First-principles data

1. Mg4Pd3AuAl2 (C2, #5): optB86b-vdW (remark: doubtful: it includes the strain energy of another functional's geometry) mixing enthalpy with respect to Immm Mg2Pd2Al and Immm Mg2Au2Al -8.596 meV atom⁻¹
2. Mg4PdAu3Al2 (C2, #5): DFT-r2SCAN (remark: doubtful) mixing enthalpy with respect to Immm Mg2Pd2Al and Immm Mg2Au2Al -10.49 meV atom⁻¹